{"compound": "amorphous HfO2 surface with an OH density of 6.7 nm⁻²", "system": "reaction C6H6N* + H2O → aniline + OH* at a full inhibitor layer of aniline (bound by aniline + OH* → C6H6N* + H2O; 4.2 per nm²), surface cell area 1.19 nm², p = 10 Pa", "method": "transition-state theory on ωB97M-V//r2SCAN+rVV10", "remark": "r2SCAN+rVV10 missed its lab check on layers' densities and losses; one patch of a glass that a learned potential made", "log10 of the desorption rate constant of the gaseous product in s⁻¹ at 250 °C": 13.0}
{"compound": "amorphous SiO2 surface with an OH density of 4.1 nm⁻²", "system": "reaction [C4H9O3P]H* + Hf(MeCp)2Me(OMe) → [C4H9O3P]Hf(MeCp)2(OMe)* + CH4 (Hf(MeCp)2Me(OMe) = methoxo(methyl)bis(methylcyclopentadienyl)hafnium) at a full inhibitor layer of butylphosphonic acid (bound by BuPO3H2 + OH* → PC4H10O3* + H2O; 3.4 per nm²), surface cell area 1.45 nm², p = 10 Pa", "method": "transition-state theory on optB88-vdW//r2SCAN+rVV10", "remark": "not checked against measurements; a spectator ligand has slipped on or left its metal; one patch of a glass that a learned potential made; the separated products may be too high; the slab has a lower form; with estimated vibrations", "log10 of the desorption rate constant of the gaseous product in s⁻¹ at 250 °C": 4.7}
{"compound": "amorphous Ta2O5 surface with an OH density of 4.7 nm⁻²", "system": "reaction [C2H5O]* + MoCl5 → Cl* + [C2H5O]MoCl4 at a full inhibitor layer of ethanol (bound by EtOH + OH* → C2H5O* + H2O; 4.7 per nm²), less one molecule per cell,, surface cell area 1.27 nm², p = 10 Pa", "method": "transition-state theory on optB88-vdW//r2SCAN+rVV10", "remark": "not checked against measurements; in the adsorbed product the ligand only bridges to the surface; one patch of a glass that a learned potential made; the separated products may be too high; the slab has a lower form; with estimated vibrations", "log10 of the desorption rate constant of the gaseous product in s⁻¹ at 400 °C": 9.8}
{"compound": "Si(110) at 1 ML H coverage (one H on every top-layer Si)", "system": "reaction Ru(tmm)(CO)3 → Ru(tmm)(CO)2* + CO (Ru(tmm)(CO)3 = tricarbonyl(trimethylenemethane)ruthenium), surface cell area 1.25 nm², p = 10 Pa", "method": "transition-state theory on rev-vdW-DF2//r2SCAN+rVV10", "remark": "not checked against measurements", "log10 of the desorption rate constant of the gaseous product in s⁻¹ at 250 °C": 13.0}